DFT results

Cu substituting for Ba in rhombohedral BaTiO3 was studied in r²SCAN with HSE06 band edges, where its zero phonon line (electron capture at charge +1) equals 2.41 eV, its relaxation energy (electron capture at charge +1) equals 0.97 eV, its mean phonon energy (electron capture at charge +1) equals 69 meV, its lower bound on the Huang Rhys factor (electron capture at charge +1) equals 14.1, its classical barrier to nonradiative capture (electron capture at charge +1) equals 0.53 eV and its emission peak if radiative (electron capture at charge +1) equals 1.44 eV.

A native O interstitial in barite (BaSO4) was studied in r²SCAN with HSE06 band edges, where its zero phonon line (hole capture at charge -2) equals 4.39 eV, its relaxation energy (hole capture at charge -2) equals 1.68 eV, its emission peak if radiative (hole capture at charge -2) equals 2.71 eV and its emission width at 300 K (hole capture at charge -2) equals 0.75 eV.

Within r²SCAN with HSE06 band edges, an interstitial Cu atom in sapphire (Al2O3) is found to have a zero phonon line (electron capture at charge +2) of 5.20 eV, a relaxation energy (electron capture at charge +2) of 1.41 eV, a mean phonon energy (electron capture at charge +2) of 88 meV, a lower bound on the Huang Rhys factor (electron capture at charge +2) of 16.0, a classical barrier to nonradiative capture (electron capture at charge +2) of 2.57 eV and an emission peak if radiative (electron capture at charge +2) of 3.80 eV.

S substituting for N in Sr5Mo2N7 [P-1, triclinic] (crystallographic site 2i, (x, y, z) = (0.47, 0.35, 0.42)) was studied in r²SCAN with HSE06 band edges (remark: further charges may be stable), where its zero phonon line (hole capture at charge 0) equals 1.27 eV, its relaxation energy (hole capture at charge 0) equals 0.52 eV, its mean phonon energy (hole capture at charge 0) equals 69 meV, its lower bound on the Huang Rhys factor (hole capture at charge 0) equals 7.6, its classical barrier to nonradiative capture (hole capture at charge 0) equals 0.27 eV and its emission peak if radiative (hole capture at charge 0) equals 0.75 eV.

N substituting for O in MoO3 [P6_3/m, hexagonal] (Wyckoff site 6h, x = 0.5, y = 0.42, z = 0.25) was studied in r²SCAN with HSE06 band edges (remark: further charges may be stable), where its zero phonon line (hole capture at charge -1) equals 2.19 eV, its relaxation energy (hole capture at charge -1) equals 0.84 eV, its mean phonon energy (hole capture at charge -1) equals 56 meV, its lower bound on the Huang Rhys factor (hole capture at charge -1) equals 15.1, its classical barrier to nonradiative capture (hole capture at charge -1) equals 0.53 eV and its emission peak if radiative (hole capture at charge -1) equals 1.34 eV.

A Cs-on-Ac antisite in Cs2Ac2ZrSe6 [C2/m, monoclinic] was studied in r²SCAN+rVV10 with HSE06 band edges (remark: further charges may be stable), where its zero phonon line (electron capture at charge 0) equals 1.56 eV, its relaxation energy (electron capture at charge 0) equals 1.20 eV, its mean phonon energy (electron capture at charge 0) equals 23 meV, its lower bound on the Huang Rhys factor (electron capture at charge 0) equals 52.4 and its classical barrier to nonradiative capture (electron capture at charge 0) equals 0.03 eV.

Mg vacancy in Mg3ZnS4 [P-43m] was studied in r²SCAN with HSE06 band edges (remark: further charges may be stable), where its zero phonon line (electron capture at charge -1) equals 1.83 eV, its relaxation energy (electron capture at charge -1) equals 0.61 eV, its mean phonon energy (electron capture at charge -1) equals 32 meV, its lower bound on the Huang Rhys factor (electron capture at charge -1) equals 18.9, its classical barrier to nonradiative capture (electron capture at charge -1) equals 0.61 eV and its emission peak if radiative (electron capture at charge -1) equals 1.22 eV.

Within r²SCAN with HSE06 band edges, Ta substituting for W in Ag2W2O7 [P-1, triclinic] (crystallographic site 2i, (x, y, z) = (0.23, 0.79, 0.05)) (remark: further charges may be stable) is found to have a zero phonon line (electron capture at charge 0) of 2.18 eV, a relaxation energy (electron capture at charge 0) of 0.47 eV, a mean phonon energy (electron capture at charge 0) of 72 meV, a classical barrier to nonradiative capture (electron capture at charge 0) of 1.55 eV, an emission peak if radiative (electron capture at charge 0) of 1.71 eV and an emission width at 300 K (electron capture at charge 0) of 0.46 eV.